Sr2RuVO6 [Fm-3m, no. 225] / r2SCAN / cell volume per atom: 11.7 A^3/atom
SrB2O3F2 [Pmn21, no. 31] / HSE06 / cell volume per atom: 11.1 A^3/atom